According to HSE06, La_Y (8-fold site) in Si3 Y5 (space group P63/mcm) (1 in 20) has a density of states within about 0.4 eV of the Fermi energy of 0.446 states/eV per atom. According to SG4, the (101) surface of Y3CBi (space group P4/mbm) (7.9 Å film) (remark: doubtful: it includes the strain energy of another functional's geometry) has a specific surface energy of 1.3 J m⁻². According to PBEsol, In substituting for Ga (8-fold site) in SrLaGa2 (space group P-1) (1 in 16) has a density of states within about 0.4 eV of the Fermi energy of 0.833 states/eV per atom. According to PBEsol, O6 Sr1 W2 (space group C2/m) has a density of states within about 0.4 eV of the Fermi energy of 0.010 states/eV per atom. At the PET-OMat-S (machine-learned potential) level, the (001) surface of Fe6 Ni1 Pt5 (space group Immm) (11.2 Å film) shows a specific surface energy of 2.1 J m⁻². According to HSE06, Ag6 Cs1 Rb1 S3 Te1 (space group Cm) has an enthalpy of formation of -0.5 eV atom⁻¹. According to r2SCAN, AuBS2 (space group P21) has an incompressibility of 55 GPa. At the r2SCAN+SOC level, the (100) surface of Ti1 W4 (space group I4/m) (10.6 Å film) shows an E_vac − EF of 4.4 eV. At the HSE06 level, Sb substituting for Bi in LaSc2BiO6 (space group Pmm2) (1 in 4) shows an energy of substitution of -0.3 eV. According to r2SCAN, Sb substituting for Pb (site 1 of 4) in Pb7Se2Te5 (space group P-1) (1 in 14) (remark: doubtful: the cells may differ in a second way, such as a distortion that only some of them made, so their differences needn't come from the stated change) has an avg. dopant–NN distance (6 neighbors) of 3.121 Å. According to LDA, a two-dimensional structure of Co1 H2 O2 (space group P-3m1) (1 layer) has a density of states within about 0.2 eV of the Fermi energy of 0.848 states/eV per atom, a DOS spin polarization near EF of -99.84 % and a maximum atom-resolved spin moment of 2.548 μ_B. At the r2SCANh level, Ba1 Cu1 O4 (space group P-1) shows a computed E_gap of 1.9 eV.